Computed values

Compound	Symmetry	Case	Method	Frequency below which heat is carried in 100 nm grains (50%) [cm-1]	Frequency below which heat is carried in 100 nm grains (90%) [cm-1]
Li2BaSiSe4	I-42m	at 600 K	r2SCAN+rVV10	49	109